| formula | space group | method | remark | enthalpy of mixing ΔH_mix from the C2/m end members GaAl2Se3 and InAl2Se3 [meV per atom] |
|---|---|---|---|---|
| monoclinic InGaAl4Se6 | Cm | MS0 | doubtful: it includes the strain energy of another functional's geometry | 1.958 |